DFT results

r2SCAN meta-GGA run on CuSrO6I (P-31c), (0001)-plane biaxial strain: -3% finished: strain normal to the (0001) plane = 2.925 %